Simulation summary

crystal	system	theory	remark	reactive adsorption energy from the gas (negative if exothermic) [eV]
SF₆ on a Si(100)-(2×1) slab whose dimer atoms each carry one H	coverage 0.85 per nm², reacted: split into SF4 (unbound) and 2 × F (on Si), 2 S-F bonds opened	ωB97M-V//r2SCAN+rVV10	not checked against measurements; other products may be lower	-3.96
ClF₃ adsorbed on α-cristobalite SiO₂(101) with a mixed termination of 2.4 trimethylsiloxy and 2.4 OH nm⁻²	coverage 0.61 per nm², reacted: split into CH3Cl (with CH3 from the surface, unbound), CH3F (with CH3 from the surface, unbound) and 2 × F (on Si), 3 Cl-F bonds opened	RPBE-D3//r2SCAN+rVV10	not checked against measurements; one of several forms of this termination; other products may be lower	-8.69